DFT results

Formula, Space group, Case, Functional, ²⁷Al CQ [MHz], Local spin population from Voronoi analysis [electrons]
wurtzite AlN, "P6_3mc, No. 186", "Al-site Os, charge -2, spin 3/2, about C3v symmetry, nucleus: Al with 4 N at 1.83 to 1.92 Å, 3.09 Å from the atom with the most spin, mean of 6 alike", DD-PBE0 on HSE06 geometries, -6.73, 0.033
alpha-Al2O3, R-3c, "Ga on Al's site next to a vacancy of Al, charge -1, spin 1, about C1 symmetry, nucleus: Al with 6 O at 1.83 to 1.96 Å, 8.25 Å from the atom with the most spin", r²SCAN on HSE06 geometries, -1.83, -0.007